Simulation summary

At the r2SCAN+rVV10 level, rhombohedral Ag4Sn3Te8 (R-3m, rhombohedral) shows a bare intraband plasma frequency ħω_p of 2.25 eV, a minimum unscreened plasma energy over polarizations of 1.97 eV, a position of the lowest plasmon resonance of 14.20 eV, an αs (opaque sample) of 63 %, a daylight transmission at 10 nm thickness of 46 % and a bandwidth of hyperbolic dispersion of 0.00 eV.
According to r2SCAN+rVV10, monoclinic In3Se2S2 (C2/m, monoclinic) has a bare intraband plasma frequency ħω_p of 2.38 eV, a minimum unscreened plasma energy over polarizations of 1.04 eV, a position of the lowest plasmon resonance of 1.19 eV, an onset of interband transitions of 1.18 eV, a width of the transparent window on the high-energy side of the plasmon of 0.00 eV and an αs (opaque sample) of 72 %.
At the r2SCAN+rVV10 level, triclinic HgAsP (P-1, triclinic) shows a bare intraband plasma frequency ħω_p of 4.42 eV, a minimum unscreened plasma energy over polarizations of 3.55 eV, a position of the lowest plasmon resonance of 15.37 eV, an αs (opaque sample) of 51 %, a daylight transmission at 10 nm thickness of 30 % and a bandwidth of hyperbolic dispersion of 0.00 eV.
At the r2SCAN meta-GGA level, rhombohedral Pd3CuSb8 (R-3, rhombohedral) shows a bare intraband plasma frequency ħω_p of 3.37 eV, a position of the lowest plasmon resonance of 15.91 eV, a plasmonic FOM (−Re ε/Im ε) at 633 nm of 0.05, an αs (opaque sample) of 36 %, a daylight transmission at 10 nm thickness of 13 % and a bandwidth of hyperbolic dispersion of 0.00 eV.
At the r2SCAN meta-GGA level, hexagonal Ti3Ni3Rh (P6_3/m, hexagonal) shows a bare intraband plasma frequency ħω_p of 2.43 eV, a minimum unscreened plasma energy over polarizations of 2.06 eV, a position of the lowest plasmon resonance of 11.53 eV, an αs (opaque sample) of 42 %, a daylight transmission at 10 nm thickness of 14 % and a bandwidth of hyperbolic dispersion of 0.00 eV.
According to r2SCAN meta-GGA, tetragonal VCoIr2 (P4/mmm, tetragonal) has a bare intraband plasma frequency ħω_p of 4.18 eV, a plasmonic FOM (−Re ε/Im ε) at 633 nm of 0.10, an αs (opaque sample) of 31 %, a daylight transmission at 10 nm thickness of 8 %, a bandwidth of hyperbolic dispersion of 0.00 eV and an avg. Im ε_inter for λ from 800 to 2500 nm of 71.
At the r2SCAN meta-GGA level, Er3Pd20P6 (Fm-3m) shows a bare intraband plasma frequency ħω_p of 2.82 eV, a position of the lowest plasmon resonance of 16.75 eV, a plasmonic FOM (−Re ε/Im ε) at 633 nm of 0.17, an αs (opaque sample) of 45 %, a daylight transmission at 10 nm thickness of 35 % and an avg. Im ε_inter for λ from 800 to 2500 nm of 37.
According to r2SCAN meta-GGA, tetragonal Ru2GaB2 (I4/mmm, tetragonal) has a bare intraband plasma frequency ħω_p of 4.82 eV, a minimum unscreened plasma energy over polarizations of 1.49 eV, a position of the lowest plasmon resonance of 1.51 eV, a width of the transparent window on the high-energy side of the plasmon of 0.00 eV, an αs (opaque sample) of 50 % and a daylight transmission at 10 nm thickness of 28 %.